Calculated properties

With r2SCANh, we obtain for Mg2Zn2GeSi2As6S (P1) a computed lowest direct bandgap of 2.27 eV and a crystal density of 4.16 g/cm3.
Calculations on PdPtH (palladium platinum hydride) (P-6m2) with r2SCAN+rVV10 yield a heat of formation of 0.10 eV/atom.
With r2SCAN meta-GGA, we obtain for ScHf3Ni2 intermetallic (Fd-3m) a V/N of 18.4 Å³/atom.
Calculations on TlSbSe2 (C2/c) with r2SCAN+rVV10 yield a shear elastic modulus of 9 GPa and an E-modulus of 25 GPa.